Q: What does MACE-MPA-0 (machine-learned potential) give for ordered ZnScAl0.5Ga0.5O4 (Pm)?
A: The lowest optical phonon at the zone centre (negative if imaginary) is 97.49 cm⁻¹.

Q: What does SevenNet-0 (machine-learned potential) give for KBiHf2O6 (P4/mmm)?
A: The lowest optical phonon at the zone centre (negative if imaginary) is -153.5 cm⁻¹.